Simulation summary

r²SCAN+rVV10 gives Cd$_{2}$Zn in Fm$\bar{3}$m, cubic (cell parameters taken from ZnSn$_{2}$) a calculated electronic band gap of 0.00 eV.
r²SCAN+D3(BJ)-ATM gives ordered Sn$_{0.75}$Ge$_{0.25}$S$_{0.5}$Se$_{1.5}$ in P3m1, trigonal (+2.4% strain applied along the [1$\bar{1}$00] axis) a calculated electronic band gap of 0.24 eV.